Calculated properties

compound; symmetry; theory; remark; magnetic moment per atom [Bohr magnetons per atom]
As2TeSe2; R-3m, #166; HSE06+D3; -; 0.00
Li2Ca6Sc4O11; R3m, #160; r2SCAN meta-GGA; the magnetic order is undecided; 0.00